First-principles data

Q: What does DD-RSH-CAM give for Y_Mg in MgAl2O4 spinel?
A: The d_NN(Y–O) at q = +1 is 2.06 Å, the Δr(Y) from the lattice site, q = +1 is 0.00 Å, the d_NN(Y–O) at q = -1 is 2.07 Å and the Δr(Y) from the lattice site, q = -1 is 0.13 Å.